Formula & Symmetry & System & Method & Remark & Energy relative to the P4/nmm structure [meV/atom] \\
\hline
gamma-silver(I) iodide & - & initial space group I$\bar{4}$m2 & GFN1-xTB (tight binding) & - & -197.8 \\
tungsten trisulphide (WS$_3$) & P4/ncc, no. 130 & - & LDA & doubtful: it includes the strain energy of another functional's geometry & -304.0 \\
rhombohedral yttrium oxide fluoride & R$\bar{3}$m, no. 166 & initial space group C2/m & rSCAN & doubtful: it includes the strain energy of another functional's geometry & -18.21 \\
ferrous selenide (FeSe) & P6$_3$mc, no. 186 & - & r2SCAN+rVV10 & doubtful: it includes the strain energy of another functional's geometry & 233.6 \\